DFT results

Task: estimate the r2SCAN result for Rb2In2HfO6 (space group C2/m).
Answer: total magnetic moment per atom 0.00 μ_B/atom